Simulation summary

When Si2SSe3 [Cm] is calculated with r²SCAN+rVV10, the hole effective mass (harmonic mean over directions) is 1.428 m0. When MgHg$_2$Zn$_2$S$_5$ [Imm2] is calculated with DFT (PBEsol), the hole effective mass (harmonic mean over directions) is 0.337 m0, the shear modulus (VRH average) is 21.61 GPa, the modulus of elasticity (Hill average) is 58.49 GPa, the isotropic Poisson ratio (VRH) is 0.353 and the polycrystalline longitudinal sound velocity is 4.213 km s⁻¹. When BaNbSbO$_6$ [Cm] is calculated with mBEEF (remark: doubtful), the hole effective mass (harmonic mean over directions) is 3.860 m0. When KRbCrH$_5$ [Pmmm] is calculated with DFT (PBEsol) (remark: not the ground state; doubtful), the hole effective mass (harmonic mean over directions) is 6.647 m0.